DFT results

* bare Ru(0001) surface, reaction Hf(NMe2)4 → C8H23HfN4* + H* (by C-H scission; Hf(NMe2)4 = tetrakis(dimethylamido)hafnium) at a full inhibitor layer of CF3COOH (bound by CF3COOH → C2O2F3* + ½ H2; 6.3 per nm²), 1.57 nm² cell: rev-vdW-DF2//r2SCAN+rVV10 (remark: not checked against measurements; other bonds change too; the inhibitors move aside, over an unknown barrier) reaction energy (from the separated reactants to the adsorbed products) 1.25 eV
* bare TiN(100) surface, reaction HfCl4 → HfCl3* + Cl* (dissociative adsorption), 1.16 nm² cell: rev-vdW-DF2//r2SCAN+rVV10 (remark: not checked against measurements; its electronic state is in doubt) reaction energy (from the separated reactants to the product) -1.76 eV
* amorphous SiO2 with 4.1×10¹⁴ OH/cm², reaction O-[C4H12NSi]* + HfCl4 → O-HfCl3* + [C4H12NSi]Cl at a full inhibitor layer of bis(dimethylamino)dimethylsilane (bound by SiMe2(NMe2)2 + H* → SiC4H12N* + C2H7N; 2.1 per nm²), 1.45 nm² cell: rev-vdW-DF2//r2SCAN+rVV10 (remark: not checked against measurements; one patch of a glass that a learned potential made; other bonds change too; the slab has a lower form) reaction energy (from the separated reactants to the adsorbed products) -0.52 eV, reaction energy (from the separated reactants to the separated products) 0.01 eV
* the reaction CH3CH2CH2CH2* → CH3CH2CH2CH* + H* on Ir(111): r2SCAN+rVV10//rev-vdW-DF2 (remark: not checked against measurements) reaction energy (each species adsorbed separately) -0.24 eV
* bare Mo(110), reaction C4H4N* + H2 → pyrrole + H* at a full inhibitor layer of pyrrole (bound by pyrrole → C4H4N* + ½ H2; 4.6 per nm²), 1.54 nm² cell: RPBE//r2SCAN+rVV10 (remark: r2SCAN+rVV10 missed its lab check on layers' densities and losses) reaction energy (from the separated reactants to the adsorbed products) -1.00 eV, reaction energy (from the separated reactants to the separated products) -1.23 eV, desorption energy of the gaseous product -0.23 eV
* hydroxylated monoclinic ZrO2(-111), with 4.5 bridging OH per nm², reaction O-H* + Si(nPr)(OMe)3 → O-Si(nPr)(OMe)2* + MeOH (Si(nPr)(OMe)3 = trimethoxy(propyl)silane), 1.33 nm² cell: optB88-vdW//r2SCAN+rVV10 (remark: not checked against measurements) reaction energy (from the separated reactants to the adsorbed products) -1.96 eV, reaction energy (from the separated reactants to the separated products) -1.05 eV, desorption energy of the gaseous product 0.92 eV
* the reaction SiHN(C(CH3)(NCH(CH3)2))(CH(CH3)2)* → SiN(C(CH3)(NCH(CH3)2))(CH(CH3)2)* + H* on Si-terminated CoSi2(111): r2SCAN+rVV10//rev-vdW-DF2 (remark: not checked against measurements) reaction energy (each species adsorbed separately) -0.84 eV
* amorphous InGaZnO4, reaction Ga-O + HF → Ga-F + H-O of one molecule with one Ga-O bond, at one 2 Å bond picked for a low transition state, with the attacked Ga bonded to 5 O, and the leaving O to 2 Ga and 2 In at angles of 93°, 100° and 121° to the bond: r2SCAN on r2SCAN+rVV10 geometries (remark: the same calculation in r2SCAN+rVV10 missed its lab check on reaction energies; a learned potential made the glass; other bonds change too; the search is unsure in glasses with a metal; the molecule splits at another bond first; the attacked bond doesn't fully break) reaction energy (from the free gas and the empty glass, negative if favourable) -0.90 eV
* reaction of adsorbed Al(CH3CH(CH2)CH3)3 with adsorbed RhCl(CO)2 to give adsorbed Al(CH3CH(CH2)CH3)3Cl and Rh(CO)2 on the Al/Rh-terminated (110) surface of RhAl: optB88-vdW//rev-vdW-DF2 (remark: this method puts whole depositions too far uphill) reaction energy (each species adsorbed separately) -0.48 eV
* elementary step Ni(acac)2* → Ni(CH3C(O)CHC(CH2)O)(acac)* + H* over Ni(111), acac: acetylacetonate: r2SCAN+rVV10//rev-vdW-DF2 (remark: this method puts whole depositions too far uphill; its magnetic state may differ from rev-vdW-DF2's) reaction energy (each species adsorbed separately) -0.62 eV
* the reaction cyclo[CH2CH2CH2CH2CH]* → cyclo[CH2CH2CH2CHCH]* + H* on W(110): optB88-vdW//rev-vdW-DF2 (remark: not checked against measurements) reaction energy (each species adsorbed separately) -0.68 eV
* otherwise clean Si(001)-(2×1) surface, reaction Cl* + H* → HCl(g) (recombinative desorption) at neighbouring atoms of two dimers in one row (Si-Cl and Si-H), 2.36 nm² cell: HSE06-D3(BJ)//r2SCAN+rVV10 (remark: not checked against measurements) reaction energy (to the separated products) 2.67 eV
* the reaction SiHCl* → SiH* + Cl* on Si-terminated C54-TiSi2(111): optB88-vdW//rev-vdW-DF2 (remark: not checked against measurements) reaction energy (each species adsorbed separately) 0.24 eV
* decomposition CH2NH2* → CHNH2* + H* over Al-terminated γ-TiAl(110): optB88-vdW//rev-vdW-DF2 (remark: not checked against measurements) reaction energy (each species adsorbed separately) -0.06 eV
* β-Si3N4(0001) with 6.0 NH2 and 6.0 NH per nm², etch step (*N)2SnF2 + H2O(g) → (*N)SnF2(OH) + *NH (H2O breaking the Sn-N back bond; once the site has reacted with 1 HF; Sn in place of the reacting Si atom; the site also has a dative bond to *NH2), 1.50 nm² cell: RPBE//r2SCAN+rVV10 (remark: not checked against measurements; other bonds change too) reaction energy (from the separated reactants to the product, at the best site found) -0.41 eV
* reaction Rh(MeCp)(chd)* → Rh(cyclo[CH2CHCHCHCHCH])(MeCp)* + H* on Rh(211), chd: 1,3-cyclohexadiene: rev-vdW-DF2 (remark: this method puts whole depositions too far uphill; a bond is so stretched that an adsorbate may be little more than its pieces) reaction energy (each species adsorbed separately) -2.10 eV